## Ag3F14Zr2 (P-1, triclinic)
r2SCAN results
heat of formation: -2.73 eV/atom

## α′-gallium(III) sulfide (Cc, monoclinic)
r2SCAN results
density ρ: 3.58 g cm⁻³
formation energy ΔE_cp relative to the most competing phases: -31 meV atom⁻¹
cohesive energy: 3.70 eV/atom
experiment: density 3.7 g/cm³ (monoclinic, 298 K), cohesive energy 3.92 eV per atom (heats of formation)

## CaFe2O4 (calcium ferrite) (Pnma, orthorhombic)
r2SCAN results
computed direct band gap: 1.05 eV
experiment: band gap 1.9 eV (p-type)

## Ga2O5Zn2 (R3m, rhombohedral)
HSE06 with spin-orbit coupling where it matters, at 300 K results
density of states effective mass for electrons m_de with the HSE06 hybrid functional: 0.26 m_0

## BeCu2Se4Sn (I-4, tetragonal)
r2SCAN results
density ρ: 5.50 g cm⁻³
formation energy ΔE_cp relative to the most competing phases: 18 meV atom⁻¹
cohesive energy: 3.60 eV/atom

## WPd4 (R-3m)
r2SCAN+rVV10 results
volume per atom: 14.9 A^3/atom

## Cs6BaBr8 (R-3), (0001) surface
r2SCAN+rVV10 results
surface energy γ: 0.13 J m⁻²

## Ni2O9V4 (P-1, triclinic), (1-12) surface plane
r2SCAN results
surface energy γ: 1.22 J m⁻²

## X1-lanthanum oxyorthosilicate, element: O
r2SCAN results
mean screening shift of the O 1s core level: 1.98 eV

## zinc-blende beryllium telluride, (110) surface plane, atoms: as cut, against: water
band alignment (HSE06, as a correction to r2SCAN+rVV10) results
height of the HSE06 conduction band edge above the water reduction level at pH 7: 1.41 eV
HSE06 driving force for water oxidation at pH 7: -0.10 eV
limiting driving force for water splitting at pH 7 (HSE06): -0.10 eV

## HfPdGa2 (Pnma), (211) surface
r2SCAN results
surface energy γ: 1.49 J m⁻²

## BC3Zr4 (Pm-3m, cubic), spin polarization neglected
r2SCAN results
heat of formation: -0.84 eV/atom

## La8O32V7W (P1, triclinic), (111) surface plane
r2SCAN results
surface energy γ: 0.55 J m⁻²

## CuFNbO3 (P-1, triclinic)
r2SCAN results
net magnetic moment μ: 0.00 μB per atom

## BeSiAs2 (Pna21)
r2SCAN+rVV10 results
heat of formation: -0.28 eV/atom

## CuNa2P (Cmcm, orthorhombic)
r2SCAN results
heat of formation: -0.47 eV/atom